Q: What does a fit to the RPA's screening (on r²SCAN's bands) give for YScO3 [R3c]?
A: The inverse range of the screening is 1.45 Å⁻¹.